crystal & case & theory & remark & adsorption energy before reaction (negative if bound) [eV] & reaction energy (from the separated reactants to the separated products) [eV] & reaction energy (from the separated reactants to the adsorbed products, before desorption) [eV] & desorption energy of the gaseous product [eV] \\
\hline
α-cristobalite SiO2(101) surface with 4.9 single silanol groups/nm² & reaction O-H* + B(OMe)3 → O-B(OMe)2* + MeOH (first ligand exchange), 1.63 nm² supercell & HSE06-D3(BJ)//r2SCAN+rVV10 & not checked against measurements & -0.94 & -0.45 & -0.74 & 0.30 \\
Ge(111), with one H on each top Ge atom & etch step (*Ge)3GeH + NF2(g) → (*Ge)3Ge• + NHF2(g) (NF2• taking H), 1.25 nm² cell & RPBE//r2SCAN+rVV10 & not checked against measurements & 0.08 & -0.23 & -0.13 & -0.10 \\